Simulation summary

Calculations on the Na2Li2CaBi2(11-20) surface [R-3m, no. 166] (7.4 Å thick) with HSE12 yield a calculated band gap of 1.12 eV.

Calculations on the Ti2NiAu(110) surface [P4mm, no. 99] (6.7 Å thick) with HSE yield a calculated band gap of 0.00 eV.

With HSE, we obtain for Ba4Pd5Rh3Cd4 [Cm, no. 8] a calculated band gap of 0.00 eV.

With vdW-DF-cx, we obtain for Hf2ZrTiO2 [C2/m, no. 12] a calculated band gap of 0.00 eV.

With HSE, we obtain for a (11-20) slab of Hf2ZnN (≈10-Å-thick layer, indices in the ordered crystal's lattice basis) a calculated band gap of 0.00 eV.

Calculations on the (010) surface of RaMg2S3 [Immm] (5.2 Å film) with GGA-PBEsol yield a calculated band gap of 2.83 eV.

With HISS, we obtain for the Au3Ag5(100) surface [I-4m2, no. 119] (10.2 Å thick) a calculated band gap of 0.00 eV.

With HSEsol, we obtain for the Ba2Sr4Bi3O2(101) surface [I4/mmm, no. 139] (9.9 Å thick) a calculated band gap of 0.00 eV.

With r²SCAN, we obtain for the MgNi4As2(001) surface [P42/mnm, no. 136] (9.1 Å thick) a calculated band gap of 0.00 eV.

With HSE, we obtain for a (0001) slab of Zr3In (t ≈ 10 Å, outermost In atoms replaced with Pb) a calculated band gap of 0.00 eV.

Calculations on the Ta3NbC2N2(11-20) surface [P-6m2, no. 187] (4.5 Å thick) with HSE03 yield a calculated band gap of 0.00 eV.

Calculations on the Sc2Fe2CSn2(010) surface [C2/m, no. 12] (8.4 Å thick) with vdW-DF yield a calculated band gap of 0.00 eV.

With HSE, we obtain for the V3WRu2(010) surface [Cmmm, no. 65] (12.7 Å thick) a calculated band gap of 0.00 eV.

With HSE, we obtain for the Ba2NiB2O6(100) surface [C2/m, no. 12] (12.3 Å thick) a calculated band gap of 3.97 eV.

With HISS, we obtain for the (110) surface of Pd2AuBi [Fm-3m] (4.6 Å film) a calculated band gap of 0.00 eV.

With GGA-PBEsol, we obtain for the Sc4AgZn(110) surface [P4/mmm, no. 123] (4.6 Å thick) a calculated band gap of 0.00 eV.

Calculations on the (010) surface of Sr6S5Se [C2/m] (12.7 Å film) with r2SCAN+rVV10 yield a calculated band gap of 2.52 eV.

With v2-sregTM, we obtain for the (101) surface of Sr2Ag [I4/mcm] (7.9 Å film) a calculated band gap of 0.00 eV.

Calculations on AgNbS3 [Cmcm, no. 63] with HSE (remark: doubtful) yield a calculated band gap of 0.33 eV.

With HSE, we obtain for the RhCoZnAl(110) surface [F-43m, no. 216] (4.1 Å thick) a calculated band gap of 0.00 eV.

Calculations on Rh5NiIn6 [P2/m, no. 10] with HSEsol yield a calculated band gap of 0.00 eV.

Calculations on the (101) surface of Cu2CoBr4 [I-42m] (14.8 Å film) with HSE yield a calculated band gap of 2.82 eV.

Calculations on Ta3W3Al2 [R32, no. 155] with r²SCAN yield a calculated band gap of 0.00 eV.

Calculations on the Ti8N3O2(110) surface [C2/m, no. 12] (10.1 Å thick) with GGA-PBEsol yield a calculated band gap of 0.00 eV.